Calculated properties

Q: What does DFT (PBEsol) give for TaWC₂ in R3̄m?
A: The heat of formation is -0.24 eV/atom.

Q: What does DFT (PBEsol) give for ordered Ti₀.₅Hf₀.₅Si₀.₅Ge₀.₅ in Pmm2?
A: The heat of formation is -0.53 eV/atom.

Q: What does PBE+D3(BJ) give for GaS (gallium monosulfide) in P6̄m2?
A: The heat of formation is -0.72 eV/atom.
Experiment gives GaS (P63/mmc) a formation enthalpy of -209.2 kJ/mol, or -1.084 eV/atom (298.15 K).

Task: estimate the DFT-LDA result for ordered Si₁.₅Ge₀.₅C in P3m1 (remark: doubtful: it includes the strain energy of another functional's geometry).
Answer: heat of formation 0.18 eV/atom

Task: estimate the DFT (r2SCAN) result for MgCuO₂ in P2₁/m.
Answer: heat of formation -1.80 eV/atom

Task: estimate the DFT (PBE) result for Rb₄GaVF₁₂ in P3̄m1 (remark: doubtful: it includes the strain energy of another functional's geometry).
Answer: heat of formation -2.78 eV/atom

Task: estimate the DFT (PBEsol) result for Ta₃BiN₄O₄ in Cm.
Answer: heat of formation -1.40 eV/atom

Q: What does DFT (PBE) give for In₃Ga₂AlN₆ in P3m1?
A: The heat of formation is -0.37 eV/atom.

Q: What does DFT (PBE) give for BaSnS₂ in R3̄m?
A: The heat of formation is -1.33 eV/atom.

Task: estimate the r2SCAN+D3(BJ) result for Mg₂ZnCl₆ in C2/m (remark: doubtful: it includes the strain energy of another functional's geometry).
Answer: heat of formation -1.92 eV/atom

Q: What does DFT (r2SCAN) give for AgSn3 in P-6m2 (remark: doubtful: it includes the strain energy of another functional's geometry)?
A: The heat of formation is 0.21 eV/atom.

Task: estimate the rSCAN result for Hf₄AlN₃ in P6₃/mmc (remark: doubtful: it includes the strain energy of another functional's geometry).
Answer: heat of formation -1.64 eV/atom